PBEsol on HSE06 geometries run on theta-alumina (C2/m, No. 12), fluorine on the oxygen site (F_O), charge 0, spin 1/2, on the O site with 3 Al at a mean 1.79 Å, about Cs symmetry, nucleus: Al with 1 F at 1.81 Å and 5 O at 1.82 to 2.00 Å, 3.51 Å from the atom with the most spin (remark: this charge is never the stable one; the isotropic part lacks core polarization) finished: ²⁷Al isotropic hyperfine coupling constant = 53.2 MHz, ²⁷Al anisotropic hyperfine constant b (A∥ = a + 2b) = 2.33 MHz
r²SCAN on HSE06 geometries run on aluminum nitride (AlN), oxygen–vacancy defect pair (O_N–V_Al), charge 0, spin 1, about Cs symmetry, nucleus: Al with 4 N at 1.87 to 1.89 Å, 1.87 Å from the atom with the most spin, mean of 2 alike, the lower in isotropic coupling's size of 2 such (remark: the isotropic part lacks core polarization) finished: ²⁷Al isotropic hyperfine coupling constant = -13.3 MHz, ²⁷Al anisotropic hyperfine constant b (A∥ = a + 2b) = 0.34 MHz